First-principles data

Hf$_{5}$CN$_{4}$ (R$\bar{3}$m, no. 166) (ε_[1$\bar{1}$00] = +0.75%, uniaxial) was studied in DFT (PBE), where its mean transverse strain ε$_{trans}$ equals -0.200 %.
Within DFT (PBEsol), LaCuOSe (P4/nmm, no. 129) (biaxially strained by -2.4% in the (001) plane) is found to have a strain energy of 10.54 meV per atom and an average in-plane stress (σ$_{xx}$ + σ$_{yy}$)/2 (tensile > 0) of -4.048 GPa.
SnGeSi$_{2}$O$_{8}$ (P1, no. 1) (biaxially strained by +1% in the (001) plane, cell otherwise fixed) was studied in DFT (PBE), where its calculated energy gap equals 3.06 eV.
Within DFT (PBE), Ca4CI4 (I4/mmm) (at 3 GPa) is found to have a V/N of 27.9 A^3/atom.
Within DFT-LDA, ZnSnO$_{2}$ (I4mm, no. 107) is found to have an electron effective mass of 0.24 m_0.
Ga$_{2}$BiBr (P$\bar{6}$m2, no. 187) (at the lattice parameters of Ga$_{2}$BiI) was studied in optB88-vdW, where its electronic density of states near the Fermi level (within about 0.2 eV) equals 0.270 states/eV per atom.
Ga2AlSb3 (Imm2) (+3% uniaxial strain along [100], other dimensions held) was studied in DFT (PBE), where its softest optical mode frequency at q = 0 (negative if unstable) equals 55.81 cm^-1.
Within r2SCAN meta-GGA, La$_{2}$Y$_{2}$Lu$_{2}$O$_{9}$ (P3m1, no. 156) (ε_[0001] = +1.2%, uniaxial) is found to have a V/N of 14.3 A^3/atom.
HfNbV$_{2}$O$_{8}$ (P2, no. 3) was studied in RPBE, where its E$_{form}$ equals -2.57 eV per atom.
TaNbO5 (Pmc21) (-2.25% biaxial strain in the (001) plane) was studied in r2SCAN meta-GGA, where its electron effective mass equals 0.77 m_0.
CoNi$_{3}$Si$_{4}$ (R3, no. 146) (biaxially strained by +3% in the (0001) plane) was studied in GFN1-xTB (tight binding) (remark: doubtful: it relaxed to a cell whose proportions differ from the given one's by over 8%), where its average in-plane stress (σ$_{xx}$ + σ$_{yy}$)/2 (tensile > 0) equals 0.552 GPa.
LaBiAl2O6 (I-42m) was studied in HSEsol, where its calculated energy gap equals 3.55 eV.
Within DFT (PBEsol), TlInTe$_{5}$ (C2, no. 5) is found to have a ρ$_{calc}$ of 6.792 g/cm^3, a ⟨d$_{NN}$⟩ of 2.871 angstrom, a unit cell dimension a of 11.28 angstrom, a b lattice parameter of 22.07 angstrom, a length of lattice vector c of 7.973 angstrom and a conventional-cell β of 135.0 degrees.
3C-SiC (biaxially strained by -3% in the (110) plane) was studied in PBEsol+D3(BJ), where its calculated energy gap equals 0.75 eV. When unstrained SiC (beta, F-43m) is measured, the band gap is 2.4 eV.
Within PBE0, InAl2Sb3 (P3m1) (+1.5% uniaxial strain along [1-100]) is found to have a calculated energy gap of 1.65 eV.
Within DFT (PBEsol), IrPdNi2Si2Ge2 (Pm) (+1.5% biaxial strain in the (001) plane, other dimensions held) is found to have an electronic density of states near the Fermi level (within about 0.2 eV) of 0.313 states/eV per atom, a strain energy of 7.625 meV per atom and an average in-plane stress (σ$_{xx}$ + σ$_{yy}$)/2 (tensile > 0) of 5.634 GPa.
Mo4SSe7 (P3m1) (+0.8% biaxial strain in the (0001) plane) was studied in GFN1-xTB (tight binding) (remark: doubtful: it relaxed to a cell whose proportions differ from the given one's by over 8%), where its calculated energy gap equals 0.46 eV.
A two-dimensional structure of Ti$_{2}$Sn$_{2}$WSe$_{10}$ was studied in DFT-LDA, where its electronic density of states near the Fermi level (within about 0.2 eV) equals 0.417 states/eV per atom.
Si$_{5}$C$_{4}$Ge (Cm, no. 8) was studied in DFT (PBE), where its electronic density of states near the Fermi level (within about 0.2 eV) equals 0.117 states/eV per atom.
Within DFT-LDA, SnC$_{7}$ (P$\bar{4}$3m, no. 215) (at the lattice parameters of GeC$_{7}$) is found to have a hole effective mass m$_{h}$* harmonically averaged over directions of 0.381 m_0.
A two-dimensional structure of Ge$_{2}$SSe was studied in DFT (PBE), where its unit cell dimension a equals 3.845 angstrom, its b lattice parameter equals 8.645 angstrom, its ⟨d$_{NN}$⟩ equals 2.472 angstrom, its geometric thickness (center to center of the outermost atoms) equals 2.636 angstrom, its d$_{min}$(Se–first shell) equals 2.549 angstrom and its first-shell Se bond distance (max.) equals 2.627 angstrom.
Within B3LYP, LiInTe$_{2}$ (P3m1, no. 156) is found to have a calculated minimum direct energy gap of 1.040 eV. When LiInTe2 (chalcopyrite, I-42d) is measured, the band gap is 1.46 eV.
SrCoSn$_{2}$O$_{6}$ (C2/c, no. 15) was studied in PBE+U, where its maximum local spin moment equals 2.710 Bohr magnetons.
Within r2SCAN+rVV10, NiO (P4/nmm) is found to have a ρ$_{calc}$ of 6.061 g/cm^3, a ⟨d$_{NN}$⟩ of 1.880 angstrom, a unit cell dimension a of 3.687 angstrom, a length of lattice vector c of 3.010 angstrom and a ⟨d⟩ from the Ni site to its 4 NNs of 1.880 angstrom. Experimentally, NiO (NaCl type, Fm-3m) has a density of 6793 kg/m³.
A two-dimensional structure of WS$_{2}$ was studied in DFT (PBE), where its ionization energy equals 5.69 eV.
Within DFT-LDA, Sc$_{2}$InGaO$_{6}$ (Cm, no. 8) (remark: doubtful) is found to have a hole effective mass m$_{h}$* harmonically averaged over directions of 1.349 m_0.
Within DFT (PBE), AlAs (ε_[111] = -2%, uniaxial) is found to have a strain energy of 3.688 meV per atom and a uniaxial stress (tension positive) of -2.473 GPa.
Within WC, β-tridymite SiO$_{2}$ (P6$_{3}$/mmc, no. 194) is found to have a calculated energy gap of 5.90 eV. Measurements on SiO2 (quartz, P3121) find a band gap of 9.0 eV (approximate).
Mg2PbAsBr3 (P4/mmm) (on the lattice of Mg2PbPBr3) was studied in DFT-LDA, where its ⟨d$_{NN}$⟩ equals 2.806 angstrom and its ⟨d⟩ from the As site to its 6 NNs equals 2.811 angstrom.
A two-dimensional structure of HfSnS$_{4}$ was studied in HSE06 hybrid DFT, where its calculated energy gap equals 1.23 eV.
Within HSE06@PBE, NaLaHf$_{2}$O$_{6}$ (Amm2, no. 38) (under 2 GPa) is found to have a calculated minimum direct energy gap of 5.896 eV.
A two-dimensional structure of Bi$_{2}$S$_{3}$ (isotropic in-plane strain of +1.2%) was studied in HSE06@PBE, where its ionization energy equals 6.82 eV.